A sheet of Mg₂SeI₂ [P3̄m1] (3L) was studied in PBEsol+D3(BJ), where its electron affinity equals 3.7 eV.
When Mg0.5Zn0.5O (alloy) is measured, the band gap is 4.5 eV (film, metastable solid solution). Within HSE06 hybrid DFT, a neutral missing magnesium atom (site 2 of 2) in MgZnO₂ (magnesium zinc oxide) [P4̄2₁m] (periodic cell with 32 atoms) (remark: doubtful) is found to have a calculated widest gap near the Fermi level of 1.668 eV.
Within r2SCAN meta-GGA, phosphorus incorporated on the selenium sublattice in Sc₄SeTe₅ [C2/m] (1 out of 4) is found to have a density of states within about 0.4 eV of the Fermi level of 0.222 states/eV per atom.
GaB₂ (gallium boride) [P6/mmm] was studied in r2SCAN meta-GGA, where its calculated band gap equals 0.0 eV.
Neutral tantalum on the hafnium site (next to 3 S and 3 Se) in Hf₂TaS₂Se₄ [P3m1] (36-atom cell, chemical potentials of the pure elements) was studied in PET-MAD-S 1.6 (machine-learned potential) (remark: doubtful: it includes the strain energy of another functional's geometry), where its defect formation energy equals 2.0 eV.
A sheet of Bi₂Sb₂S₃Te₃ was studied in r2SCAN meta-GGA, where its lattice constant a equals 4.155 Å, its lattice constant b equals 7.110 Å and its height between the outermost atoms equals 7.740 Å.
The (101̄0) face of cesium dibromoiodide [R3̄m] (slab thickness = 3.7 Å) was studied in HSE06 hybrid DFT (remark: doubtful: a label or description may not fit the structure that was computed), where its surface energy equals 0.1 J/m2.
Germanium incorporated on the thallium sublattice in PdTl₂F₆ (palladium thallium fluoride) [Fm3̄m] (1 out of 8) was studied in DFT (PBEsol), where its lattice constant a equals 8.579 Å and its change in volume per atom equals 1.629 %.
Molybdenum incorporated on the vanadium sublattice in BaV₂P₂ (barium vanadium phosphide) [I4/mmm] (1 out of 10) was studied in DFT-LDA, where its density of states within about 0.4 eV of the Fermi level equals 0.673 states/eV per atom.
Within HSE06 hybrid DFT, cadmium incorporated on the indium sublattice in Mg₆LaIn₂ intermetallic [P4/mmm] (1 out of 8) is found to have a density of states within about 0.4 eV of the Fermi level of 0.323 states/eV per atom.
Within MACE-MPA-0 (machine-learned potential), Ir substituting for Zr in Zr2Si [I4/mcm] (1 in 16) is found to have a substitution energy of 0.7 eV.
A (100) film of Co₂PtSi₂ (cobalt platinum silicide) (thickness: approx. 13 Å, indexing: ordered cell, substitution: Ni for outermost Co) was studied in HSE06 hybrid DFT, where its calculated band gap equals 0.0 eV.
Within r2SCAN meta-GGA, Cd substituting for Hf (6-fold site) in Hf3Si2 [P4/mbm] (1 in 18) is found to have a density of states within about 0.4 eV of the Fermi level of 0.535 states/eV per atom.
Within PBEsol+D3(BJ), copper incorporated on the gallium sublattice in chalcopyrite silver gallium selenide (1 out of 8) (remark: doubtful) is found to have a net spin moment of the cell of 0.002 μB and a largest spin moment on one atom of 0.000 μB.
Within r2SCAN meta-GGA, Ni₃Al₂ intermetallic [Fdd2] is found to have an energy of formation of -0.5 eV/atom.
The (112̄0) face of HgAsP [R3m] (slab thickness = 20.3 Å) was studied in DFT-LDA (remark: doubtful: the cells may differ in a second way, such as a distortion that only some of them made, so their differences needn't come from the stated change), where its work function equals 5.1 eV.
Hf₄In₂BN [P3̄m1] was studied in HSE06 hybrid DFT, where its density of states within about 0.4 eV of the Fermi level equals 0.295 states/eV per atom.
Ca₂MgPt₄Al₃ intermetallic [P4̄m2] was studied in DFT (PBEsol), where its density of states within about 0.4 eV of the Fermi level equals 0.410 states/eV per atom.
Within r2SCAN meta-GGA, Sc₆AlSn intermetallic [P4/mmm] is found to have a density of states within about 0.4 eV of the Fermi level of 1.432 states/eV per atom.
Au substituting for Pt in LaIr3Pt2 [P6/mmm] (1 in 12) was studied in r2SCAN meta-GGA, where its density of states within about 0.4 eV of the Fermi level equals 0.752 states/eV per atom.
Within SOGGA, the (010) surface of CoNi5Zn6 [Cmmm] (5.8 Å film) (remark: doubtful: it includes the strain energy of another functional's geometry) is found to have a surface energy of 2.0 J/m2.
Within r²SCAN+D3(BJ)-ATM, a sheet of TaNbAgS₄ (tantalum niobium silver sulfide) [P3m1] (1L) is found to have an energy of formation of -1.1 eV/atom.
Within HISS, a sheet of TiS₂I₂ [P1̄] (2L) is found to have a calculated smallest direct gap of 2.240 eV.
Ti₃Ni₄Zn intermetallic [C2/m] was studied in r2SCAN meta-GGA, where its density of states within about 0.4 eV of the Fermi level equals 0.881 states/eV per atom.
Within r2SCAN meta-GGA, niobium incorporated on the vanadium sublattice (15-fold site) in hexagonal pentavanadium trisilicide (1 out of 20) (remark: doubtful: the cells may be in different spin or electronic states, so their differences needn't come from the stated change) is found to have a spin polarisation near the Fermi level of -1.74 % and a largest spin moment on one atom of 0.905 μB.
Titanium incorporated on the hafnium sublattice (next to 3 C and 3 N) in Hf₃Zr₂C₂N₃ [C2/m] (1 out of 9) was studied in r2SCAN meta-GGA, where its density of states within about 0.4 eV of the Fermi level equals 0.224 states/eV per atom.
The (101) surface of Sc8InS4 [I4/m] (6.9 Å film) was studied in DFT (PBEsol), where its density of states within about 0.2 eV of the Fermi level equals 0.880 states/eV per atom.
Within r2SCAN meta-GGA, molybdenum incorporated on the silicon sublattice in SiC₂N₄ [Pn3̄m] (1 out of 8) is found to have a substitution energy of 3.3 eV.
Within DFT (PBEsol), Rb₂TcBr₂I₄ [C2/m] is found to have an energy of formation of -1.0 eV/atom.
The (100) surface of Ga2BAs3 [I-4m2] (7.5 Å film) was studied in DFT-LDA, where its ionization energy equals 4.8 eV.
Within r2SCAN meta-GGA, a neutral missing nickel atom in Sc₄PdNi₂Ag intermetallic [R3̄m] (periodic cell with 32 atoms) is found to have a density of states within about 0.4 eV of the Fermi level of 0.700 states/eV per atom.
The (110) surface of Cd3ZnTe4 [Pmc21] (8.6 Å film) was studied in r2SCAN meta-GGA, where its calculated smallest direct gap equals 1.907 eV.